DFT results

Compound & Case & Method & Remark & μ_Ag (Hirshfeld) [μB] & Total spin magnetic moment [μB] \\
\hline
single Ag atom on suspended pristine single-layer 1H-MoS₂, 4% biaxial tension applied & where it lands & r2SCAN+rVV10 & the spin state depends on the k-mesh & 0.00 & 1 \\